DFT results

Compound  Symmetry  Case  Functional  Remark  Result
LaAu4Ag2  I4/mmm  -  HSE06  -  density of states within about 0.2 eV of the Fermi energy 0.429 states/eV per atom
ordered GaP$_{0.2}$As$_{0.8}$  I$\bar{4}$  -  PET-OMAD-S (machine-learned potential)  -  bulk modulus 66 GPa
B$_{4}$PAsSb$_{2}$  R3m  under uniaxial strain of +0.5% in the [11$\bar{2}$0] direction  PET-OMAD-S+D3(BJ) (machine-learned potential)  -  elastic strain energy 0.251 meV atom⁻¹; σ (uniaxial, tension positive) 1.073 GPa
W2Mo2S7Se  P3m1  +0.75% biaxial strain in the (0001) plane  r2SCAN+D3(BJ)  without LO-TO splitting  top zone-centre optical mode 468 1/cm
Sr$_{2}$Hf$_{3}$S$_{8}$  C2/m  -  PBEsol  without LO-TO splitting  top zone-centre optical mode 353 1/cm
Li$_{4}$SrSb$_{2}$  R$\bar{3}$m  -  PBEsol  -  bulk modulus 32 GPa
LaTi$_{2}$Ga$_{2}$  I4/mmm  at the lattice parameters of LaSc$_{2}$Ga$_{2}$  HSE06  doubtful; without LO-TO splitting  top zone-centre optical mode 196 1/cm
BaH$_{2}$CdO$_{2}$Cl$_{2}$  P3m1  -  GW (G0W0 from HSE06)  -  theoretical energy gap 5.42 eV
Ba$_{3}$Ga$_{2}$O$_{6}$  I4/mmm  -  SCAN+rVV10  -  theoretical E$_{g}$^dir 1.847 eV
TiP-type MoC  -  at the lattice parameters of MoN  HISS  without LO-TO splitting  top zone-centre optical mode 784 1/cm
La2BiAs  R-3m  -  rMS-RPBEl  -  cell volume per atom 32.9 Å^3/atom
Cu$_{2}$CdTiS$_{4}$  I$\bar{4}$2m  -  HISS+SOC  -  theoretical E$_{g}$^dir 2.372 eV
ordered Mg$_{0.5}$Zn$_{0.5}$KHF$_{2}$  I4/mmm  -  PBEsol  -  E$_{f}$ -2.05 eV/atom
RbScTe$_{2}$  P6$_{3}$/mmc  (0001) plane strained biaxially by +1.6%  LDA  -  elastic strain energy 2.791 meV atom⁻¹; average in-plane stress (σ$_{xx}$ + σ$_{yy}$)/2 (tensile > 0) 1.019 GPa
ordered Ta$_{0.5}$Nb$_{0.5}$Mo$_{4}$  Cmmm  (001) plane strained biaxially by -1%  HSE06  -  density of states within about 0.2 eV of the Fermi energy 0.353 states/eV per atom; elastic strain energy 4.473 meV atom⁻¹; average in-plane stress (σ$_{xx}$ + σ$_{yy}$)/2 (tensile > 0) -4.519 GPa
Cd$_{2}$GeSe$_{4}$  I$\bar{4}$  -  SCAN  doubtful: it includes the strain energy of another functional's geometry  E$_{f}$ -0.51 eV/atom
Mg4ZnCdO6  C2/m  -  PBEsol  without LO-TO splitting  top zone-centre optical mode 603 1/cm
In3GaP3Sb  R3m  +1.5% uniaxial strain along [1-100]  PBE0  -  cell volume per atom 26.6 Å^3/atom
LiHfRhPb  F$\bar{4}$3m  -  rMS-RPBEl  -  theoretical energy gap 1.28 eV
SnSi$_{2}$C  R3m  -  HSE03  -  cell volume per atom 17.9 Å^3/atom
Cs$_{2}$LiCdF$_{6}$  I4/mmm  -  r2SCAN  -  cell volume per atom 16.4 Å^3/atom
RbFeF$_{6}$  R$\bar{3}$m  -  PBEsol  -  bulk modulus 15 GPa
LaTi$_{2}$InC  P4/mmm  at the lattice parameters of LaTi$_{2}$AlC  r2SCAN  -  minimum optical phonon frequency ω$_{min}$ at the Γ point (imaginary modes negative) -59.60 1/cm
Zn$_{4}$OS$_{3}$  Pmn2$_{1}$  -  DD-RSH-CAM  -  theoretical E$_{g}$^dir 3.655 eV
WMoC  P$\bar{3}$m1  -  PET-MAD-S 1.6 (machine-learned potential)  -  bulk modulus 285 GPa
Na$_{2}$SnTeO$_{6}$  R$\bar{3}$  -  PBEsol  -  direction-averaged hole mass m$_{h}$ (harmonic mean) 3.258 m_0; polycrystalline shear modulus in the Voigt-Reuss-Hill approximation 71.23 GPa; Hill-averaged Young's modulus 182.4 GPa; elastic constant C$_{11}$ 260.6 GPa; elastic constant C$_{12}$ 89.77 GPa
Sc$_{6}$B$_{2}$InSn  Fm$\bar{3}$m  -  rSCAN  doubtful: it includes the strain energy of another functional's geometry  E$_{f}$ -0.61 eV/atom
ordered GeS$_{0.5}$Se$_{0.25}$Te$_{0.25}$  Cm  -  PET-OMAD-S (machine-learned potential)  without LO-TO splitting  top zone-centre optical mode 253 1/cm
BaAgCu  P$\bar{6}$m2  -  HSE06  -  cell volume per atom 28.4 Å^3/atom
YPdCu$_{4}$  R3m  -  r2SCAN+SOC  doubtful: the average over energy may be far from the value at the Fermi level itself, and can even change the other way  density of states within about 0.2 eV of the Fermi energy 0.527 states/eV per atom
As$_{2}$SSe$_{2}$  R$\bar{3}$m  (0001) plane strained biaxially by -1.5%  LDA  -  theoretical E$_{g}$^dir 0.269 eV
Na$_{2}$MnSnS$_{4}$  I$\bar{4}$  (001) plane strained biaxially by +3%  PBEsol+DMFT  -  maximum dynamically screened moment of a d shell in the paramagnetic state 4.773 μB; largest equal-time local magnetic moment of any d shell 4.798 μB